the transfer of one hydrogen atom from AlH(CH3)2* to the surface, leaving Al(CH3)2*, on CoAl(110) (Al/Co-terminated, 6.6 preadsorbed CH3/nm²) (simulation cell of 0.91 nm² in the surface plane) was studied in RPBE//rev-vdW-DF2, where its energy of the activated complex relative to the reactant in the gas phase equals -0.39 eV and its transition-state destabilization relative to the clean surface, both energies referenced to the gas (positive = less stable) equals 1.40 eV.
tetragonal (P42/nmc) HfO2:Eu with Eu at a cation-site fraction of 18.8% and compensating V_O at an O-site fraction of 4.69% (fully relaxed Hf26Eu6O61 supercell, one special quasi-random structure) was studied in HSE06 on r2SCAN+rVV10 geometries (remark: the same calculation in r2SCAN+rVV10 missed its lab check; the polar phase is strongly distorted; a more distorted form of the stress-free polar phase is lower; the tetragonal cell is distorted, and is tetragonal only on average; nearer to cubic than to tetragonal), where its ΔE relative to the polar Pca2_1 phase equals -94.3 meV per formula unit.
A Zn_Si center in TiSi2 (titanium silicide) [Cmcm] (most favorable crystallographically distinct site) was studied in PBEsol on r2SCAN geometries (remark: not checked against measurements), where its solution energy of Zn relative to bulk Zn and bulk Si equals 0.25 eV.
An ordered monolayer of the phosphonic acid C12H11O3P (R-PO(OH)2 → RPO3H* + H*, R = biphenyl-4-yl, H* on a surface anion) on pristine m-ZrO2(-111) (4.51 × 10¹⁴ molecules/cm², 2 per cell) was studied in rev-vdW-DF2 (remark: not checked against measurements; a proton has passed between the heads, so the equation gives their average form), where its monolayer formation energy per molecule from the uncoated substrate and the vapor (negative values favorable) equals -3.05 eV and its energy change per unit area on reaction of the gas with the uncoated surface (negative if energy is released) equals -13.7 eV/nm².
Within rev-vdW-DF2, a single phosphorus atom substituted into the ruthenium lattice 0.3 Å beneath the (10-11) face (remark: this method missed its lab check on pure metals) is found to have a P-on-Ru defect formation energy E_f (chemical potentials: gas-phase PH3 − 3/2 H2 for P, elemental solid for Ru) of -1.69 eV and a segregation energy E_seg with respect to the same type of site at a depth of 4.4 Å (negative if this site is favoured) of -1.89 eV.
An O atom (bonded to 2 Si at 1.61 to 1.62 Å with an angle of 122°; 3.4 Å from the defect's centre; 1.7 Å into the amorphous SiO2 from the interface) at interstitial H (charge -1; 3.8 Å into the amorphous SiO2 from the interface) in a stack of amorphous Al2O3 film on amorphous SiO2 was studied in HSE06 ΔSCF (remark: atoms' shifts narrowly missed their lab check; one small model of the interface; atoms move off their sites; not converged with the cell's size), where its O 1s binding energy shift with respect to the same atom without the defect equals -0.65 eV.
O on N's site next to Si on B's site in BN [F-43m] (charge +1, spin 1/2, about Cs symmetry, nucleus: B with 4 N at 1.56 to 1.58 Å, 2.44 Å from the atom with the most spin) was studied in DD-PBE0 on HSE06 geometries (remark: this charge is never the stable one), where its isotropic ¹¹B hyperfine coupling constant equals 4.92 MHz, its axial part b of the boron-11 hyperfine tensor (where A∥ = a + 2b) equals 0.52 MHz, its boron-11 quadrupole coupling constant (QCC) equals 0.23 MHz and its site spin magnetisation (Voronoi-cell integration) equals 0.005 electrons.
Within r2SCAN ΔSCF on r2SCAN+rVV10 geometries, a C atom (in a molecule with no bond to the surface; bonded to 3 C and Ru; one of 2 alike) of intact adsorbed tricarbonyl(2,3-dimethylbutadiene)ruthenium on a-Al2O3 (7.2 OH/nm²) (adsorption density 0.90 nm⁻²) (remark: its lab check passed, but had no case like this; one small patch, and a learned potential made the glass; the surface is metastable, as it has a lower form) is found to have an EB(C 1s) (adsorbate-free surface E_vac = 0, calibrated to one experimental line) of 290.55 eV.
Within PBEsol ΔSCF on r2SCAN geometries, a W atom (bonded to 14 W at 2.73 to 3.22 Å; 4.4 Å into the electrode from the electrode's outer plane) in a stack of amorphous Al2O3 between W(110) electrodes (remark: atoms' shifts narrowly missed their lab check; one small model of the interface; the stack has a lower, rebuilt form) is found to have a Fermi-level-referenced W 4f7/2 binding energy (calibrated with one measured line) of 31.14 eV, a W 4f core-level shift relative to the mean binding energy inside the electrode of 0.00 eV, a W 4f core-level shift in the initial-state approximation, referenced to the mean line inside the electrode of 0.00 eV and a final-state contribution to the W 4f core-level shift relative to the mean line inside the electrode of 0.00 eV.
diffusion of the interstitial F along the Σ5 (310)[001] symmetric tilt grain boundary in CsCl-type NiAl was studied in RPBE (remark: not checked against measurements), where its diffusion barrier along [001] equals 0.67 eV.
Within r2SCAN+rVV10, (Y, Sb) co-doped rutile TiO2 with 1 Y and 1 Sb on Ti sites in 16 formula units (most stable of the configurations tested, unstressed, monoclinic Cm, axes as in ideal rutile with a ≤ b) (remark: not checked against measurements; the rutile cell can't hold a distortion that may lower it; functionals disagree on how polar it is; the cell is polar, so this may be a frozen ferroelectric's response; undoped rutile TiO2 comes out much too soft; includes local shifts around the defects) is found to have an ionic dipole moment per unit volume from formal charges of 7.4 μC/cm2.
Within hybrid DFT (HSE06), an Os_Ti center in rutile TiO2 [P42/mnm] (charge +1, spin 3/2, about D2h symmetry, nucleus: O with 3 Ti at 1.89 to 2.01 Å, 4.61 Å from the atom with the most spin, mean of 4 alike) is found to have a ¹⁷O principal hyperfine coupling constant (smallest in magnitude) of 0.01 MHz, an intermediate-magnitude principal value of the ¹⁷O hyperfine tensor of -0.11 MHz, a largest-magnitude principal value of the ¹⁷O hyperfine tensor of -0.64 MHz and a core correction A1c to the ¹⁷O Fermi-contact hyperfine coupling of 0.08 MHz.
Within r2SCAN+rVV10, the reaction Ga(C2H5)3(g) → Ga(C2H5)2* + C2H5* (dissociative adsorption; Ga(C2H5)2 goes to the Ge rest atom and C2H5 to the Ge adatom) at an adatom and the nearest rest atom (bare Ge and bare Ge) on clean (111) surface of germanium in its 2×2 adatom reconstruction (1.66 nm² slab cell) (remark: not checked against measurements) is found to have an adsorption energy before reaction (negative if bound) of -1.17 eV and a ΔE_rxn from the separated reactants to the product of -1.74 eV.
The reaction Si-C + HBr → Si-Br + H-C of one molecule with one Si-C bond in amorphous SiOCN network in which 11% of the atoms are hydrogen (simulation cell Si40O40N18C10H14) (for one 1.88 Å bond taken as typical, with C (coordinated to 2 H and 2 Si, at 106°, 106° and 129° to the bond) displaced from the attacked Si (coordinated to 2 O, 1 N and 1 C)) was studied in r2SCAN+rVV10 (remark: the glass is a bond-switching model), where its ΔE_ZPE (free gas + empty glass → pre-reactive complex) equals 0.04 eV and its reaction-energy zero-point correction ΔZPE (free gas and pristine glass as reference) equals 0.19 eV.
the intermediate in the aqueous cleavage of the Si-O bond of Si(OH)3-OPO(OH)2 (a cluster model of phosphosilicate glass) by HF with HCl (3 further explicit waters, etchant at 1 mol/L, its parts already together, associative path; at this point: adduct) was studied in B3LYP-D4/C-PCM, where its distance between the central Si and the leaving O equals 1.812 Å, its Si–F bond distance (new bond) equals 1.699 Å and its ∠(new ligand–central atom–leaving group) equals 178 degrees.
Within rev-vdW-DF2, the transfer of one hydrogen atom from Si2H6* to the surface, leaving SiH3SiH2*, on Cl-modified NiSi(111) (Ni/Si-terminated, 6.9 preadsorbed Cl/nm²) (simulation cell of 1.16 nm² in the surface plane) (remark: this method missed its lab check on clean surfaces' barriers; the surface itself rearranges; it binds differently on the clean surface; the clean surface's value is doubtful) is found to have a transition-state destabilization relative to the clean surface, both energies referenced to the gas (positive = less stable) of 0.22 eV.